According to isotropic Eliashberg theory in r2SCAN, Cu3 Ge1 Mg2 (R$\bar{3}$m) has a superconducting temperature by isotropic Eliashberg theory of 0.0 K.
According to isotropic Eliashberg theory in r2SCAN, LiAg2Ge (Fm-3m) (spin-orbit: if heavy) has a superconducting temperature by isotropic Eliashberg theory of 0.7 K.